| Formula | Method | Remark | Result |
|---|---|---|---|
| Cc Cu2SiSe3(010) on Pm-3m SrTiO3(110) | r2SCAN+rVV10 with HSE06 band edges | - | valence band step from SrTiO$_3$ to Cu$_2$SiSe$_3$ 2.78 eV; conduction band step from SrTiO$_3$ to Cu$_2$SiSe$_3$ 0.856 eV |
| InGaP$_2$(112) [zincblende (110)]/cesium chloride (110) junction, lattice match 2 | r2SCAN+rVV10 with HSE06 band edges | - | valence band step from CsCl to InGaP$_2$ 3.07 eV; conduction band step from CsCl to InGaP$_2$ -1.74 eV |
| Fd-3m ZnAl2S4(111) on P63/mmc Zr2N2S(0001) | r2SCAN+rVV10 with HSE06 band edges | - | valence band step from Zr$_2$N$_2$S to ZnAl$_2$S$_4$ -0.588 eV; conduction band step from Zr$_2$N$_2$S to ZnAl$_2$S$_4$ 1.39 eV |
| tellurium dioxide (101)/sodium fluoride (100) junction | r2SCAN+rVV10 with HSE06 band edges | - | valence band step from NaF to TeO$_2$ 1.75 eV; conduction band step from NaF to TeO$_2$ -2.96 eV |
| yttrium tantalate (11$\bar{1}$)/cadmium oxide (100) junction | r2SCAN+rVV10 with HSE06 band edges | - | valence band step from CdO to YTaO$_4$ -0.843 eV; conduction band step from CdO to YTaO$_4$ 3.91 eV |
| NaHoS$_2$(10$\bar{1}$4)/cobalt(II,III) oxide (100) junction | r2SCAN+rVV10 with HSE06 band edges | 4f levels left out | valence band step from Co$_3$O$_4$ to NaHoS$_2$ 0.334 eV; conduction band step from Co$_3$O$_4$ to NaHoS$_2$ 0.243 eV |
| calcium oxide (100)/calcium pyrotantalate (100) junction | r2SCAN+rVV10 with HSE06 band edges | - | valence band step from Ca$_2$Ta$_2$O$_7$ to CaO 0.383 eV; conduction band step from Ca$_2$Ta$_2$O$_7$ to CaO 1.98 eV |
| silicon(110)/silver indium oxide (01$\bar{1}$2) junction | r2SCAN+rVV10 with HSE06 band edges | - | valence band step from AgInO$_2$ to Si 1.44 eV; conduction band step from AgInO$_2$ to Si 0.939 eV |
| rubidium auride oxide (110)/calcium fluoride (110) junction | r2SCAN+rVV10 with HSE06 band edges | - | valence band step from CaF$_2$ to Rb$_3$AuO 4.92 eV; conduction band step from CaF$_2$ to Rb$_3$AuO -3.60 eV |
| AlGaAs$_2$(112) [zincblende (110)]/ErAuSn(110) junction | r2SCAN+rVV10 with HSE06 band edges | 4f levels left out | valence band step from ErAuSn to AlGaAs$_2$ -1.08 eV; conduction band step from ErAuSn to AlGaAs$_2$ 0.640 eV |
| P-4m2 HgCdTe2(001) [zincblende (100)] on P63/mmc InGaO3(10-12) | r2SCAN+rVV10 with HSE06 band edges | - | valence band step from InGaO$_3$ to HgCdTe$_2$ 3.06 eV; conduction band step from InGaO$_3$ to HgCdTe$_2$ 0.198 eV |
| MgAs$_4$(100)/MgO$_2$H$_2$(0001) junction | r2SCAN+rVV10 with HSE06 band edges | - | valence band step from MgO$_2$H$_2$ to MgAs$_4$ 3.78 eV; conduction band step from MgO$_2$H$_2$ to MgAs$_4$ -1.36 eV |